Calculated properties

In2O3 in #60 by HSE06, with a core hole and no reference → mean O 1s BE (HSE06 with a core hole) 526.31 eV
Ga12Sc7Y9La3SbO48 in #146, element: O by HSE06, with a core hole and no reference → mean O 1s BE (HSE06 with a core hole) 528.86 eV
Be24Ba8O31 in #174, element: O by HSE06, with a core hole and no reference → mean O 1s BE (HSE06 with a core hole) 530.84 eV